DFT results

| crystal | system | functional | remark | reactive chemisorption energy, gas-phase reference (negative = exothermic) [eV] |
|---|---|---|---|---|
| acetylacetone (enol) adsorbed on hydroxylated monoclinic HfO2(001), with 7.6 bridging OH per nm² | coverage 0.95 per nm², reacted: split into C5H7O2 (on Hf) and H (on O), 1 O-H bond opened | r²SCAN+rVV10 | not checked against measurements; other products may be lower | -1.43 |
| NiCp2 adsorbed on α-cristobalite SiO2(101) with 2.4 OSiMe3 and 2.4 OH per nm² | coverage 0.61 per nm², reacted: NiC11H13 (with CH3 from the surface, on Si), 2 Ni-C bonds opened | rev-vdW-DF2//r²SCAN+rVV10 | not checked against measurements; one of several forms of this termination; other products may be lower | -0.83 |
| SnCl4 adsorbed on a bare TiSi2 (C54) (001) slab | coverage 0.64 per nm², reacted: split into SnCl2 (on Si and Ti) and 2 × Cl (on Ti), 2 Sn-Cl bonds opened | optB88-vdW | not checked against measurements; the thin slab distorts; the surface is metastable, as it has a lower form; other products may be lower | -6.86 |
| ZrCp(NMe2)3 adsorbed on bare rutile TiO2(110) | coverage 0.87 per nm², reacted: split into ZrC9H17N2 (on O and Ti) and C2H6N (on Ti), 1 Zr-N bond opened | ωB97M-V//r²SCAN+rVV10 | not checked against measurements; depends on the slab's thickness; other products may be lower | -4.70 |
| HI on amorphous Al2O3 with 7.2 OH/nm² | coverage 0.90 per nm², reacted: split into I (unbound) and H (on O), 1 I-H bond opened | HSE06-D3//r²SCAN+rVV10 | not checked against measurements; one small patch, and a learned potential made the glass; the surface is metastable, as it has a lower form; other products may be lower | -1.62 |
| XeF2 adsorbed on amorphous InGaZnO4 with 6.9 OH per nm² | coverage 0.86 per nm², reacted: split into Xe (unbound), F (on Ga and Zn) and F (on Ga), 2 Xe-F bonds opened | rev-vdW-DF2//r²SCAN+rVV10 | not checked against measurements; one small patch, and a learned potential made the glass; the surface is metastable, as it has a lower form; other products may be lower | -1.39 |
| GeCl4 on unpassivated, bare Mo(110) | coverage 0.89 per nm², reacted: split into Ge (on Mo) and 4 × Cl (on Mo), 4 Ge-Cl bonds opened | r²SCAN+rVV10 | this method missed its lab check | -8.81 |
| clean p(2×2) Si(100) with tilted (buckled) surface dimers and adsorbed RuO4 | coverage 0.85 per nm², reacted: 4 of its O on 1 Si, inserted into a surface bond, and in the surface 1 Si-Si bond opened | HSE06-D3//r²SCAN+rVV10 | the same calculation in r2SCAN+rVV10 missed its lab check | -9.09 |